Calculated properties

At the DFT (r2SCAN) level, ZnIn6Ga [Amm2] shows a hull distance of 95 meV/atom.
According to r²SCAN+rVV10, C12H16N4Na [C2/c] has a hull distance of 154 meV/atom and an E_coh of 4.64 eV per atom.
According to DFT (r2SCAN), CaIn6Sn2 [P-3m1] has a hull distance of 65 meV/atom.
According to DFT (r2SCAN), Hf3NiPd2Ga3 [P-6] has a hull distance of 3 meV/atom.
According to DFT (r2SCAN), In15Bi [P-6m2] has a hull distance of 55 meV/atom.
At the DFT (r2SCAN) level, Sm2O3 [Ia-3] shows a hull distance of 0.0 meV/atom.
At the DFT (r2SCAN) level, LaYGaGe [Amm2] shows a hull distance of 54 meV/atom, an E_coh of 4.55 eV per atom, a N(E_F) of 0.46 per eV per atom and a bare linear specific-heat coefficient γ_b of 4.28 mJ/(mol K²).
According to DFT (r2SCAN), NbO2 [P21/c] has a hull distance of 43 meV/atom.
At the r²SCAN+rVV10 level, Ba2Ir2SnSi [P4mm] shows a hull distance of 114 meV/atom, an E_coh of 5.29 eV per atom, a N(E_F) of 0.43 per eV per atom, a bare linear specific-heat coefficient γ_b of 6.06 mJ/(mol K²) and a density of 7.62 g/cm3.
According to r²SCAN+rVV10, YMgSb2 [P4/nmm] has a hull distance of 122 meV/atom, an E_coh of 3.72 eV per atom, a N(E_F) of 0.24 per eV per atom, a bare linear specific-heat coefficient γ_b of 2.28 mJ/(mol K²) and a heat of formation with spin-orbit effects included of -0.784 eV per atom.
At the DFT (r2SCAN) level, CrNi5Pt2 [Pbam] shows a hull distance of 53 meV/atom, a N(E_F) of 1.08 per eV per atom, a bare linear specific-heat coefficient γ_b of 20.40 mJ/(mol K²), a density of 12.54 g/cm3 and a heat of formation with spin-orbit effects included of -0.109 eV per atom.
At the DFT (r2SCAN) level, Ti5PdIn4 [P4/mmm] shows a hull distance of 14 meV/atom, a N(E_F) of 0.47 per eV per atom and a bare linear specific-heat coefficient γ_b of 11.0 mJ/(mol K²).
At the r²SCAN+rVV10 level, La6CP2 [P21/c] shows a hull distance of 38 meV/atom, an E_coh of 5.31 eV per atom, a N(E_F) of 0.56 per eV per atom, a bare linear specific-heat coefficient γ_b of 11.88 mJ/(mol K²) and a density of 5.99 g/cm3.
At the DFT (r2SCAN) level, La6SiN4 [Cmcm] shows a hull distance of 16 meV/atom, an E_coh of 5.58 eV per atom, a N(E_F) of 0.38 per eV per atom, a bare linear specific-heat coefficient γ_b of 9.8 mJ/(mol K²) and a density of 6.41 g/cm3.
According to DFT (r2SCAN), BiP5 [P21/m] has a hull distance of 55 meV/atom.
According to DFT (r2SCAN), V3Zn4 [P21/m] has a hull distance of 93 meV/atom.